| Compound | Symmetry | Case | Method | Remark | Result |
|---|---|---|---|---|---|
| Cs₂MgSnTe₄ | I4̄2m | (100) surface plane, t_film = 13.6 Å | TASK | - | IP 5.6 eV |
| CrRh₃ | Pm3̄m | - | r²SCAN+rVV10 | - | density of electronic states g(E) within roughly 0.4 eV on either side of the Fermi level 1.027 states/eV per atom; spin polarization near the Fermi level 24.74 %; maximum local spin moment 2.907 μB |
| ScNiAl | P-62m | - | OFR2 | doubtful | density of electronic states g(E) within roughly 0.2 eV on either side of the Fermi level 0.734 states/eV per atom |
| Ta₅Ru₆Cu | Immm | - | PBEsol | - | density of electronic states g(E) within roughly 0.4 eV on either side of the Fermi level 0.732 states/eV per atom; G_Hill 77.78 GPa; polycrystalline Young's modulus (Hill) 212.8 GPa; ν (Hill average) 0.368; polycrystalline longitudinal sound velocity 5.064 km s⁻¹; transverse sound velocity vt of the polycrystalline aggregate 2.312 km s⁻¹ |
| MgNbCo₂ | Fm3̄m | - | SevenNet-0 (machine-learned potential) | - | bulk modulus K 171 GPa |
| HfMo₂N₃ | P6₃22 | - | r²SCAN+D3(BJ) | - | density of electronic states g(E) within roughly 0.4 eV on either side of the Fermi level 0.394 states/eV per atom |
| In₅Se₈ | I4̄m2 | - | r2SCAN | - | density of electronic states g(E) within roughly 0.4 eV on either side of the Fermi level 0.566 states/eV per atom |
| La₄YCu₅ | P4/mmm | - | r2SCAN | - | cell parameter a 3.586 Å; lattice constant c 18.26 Å |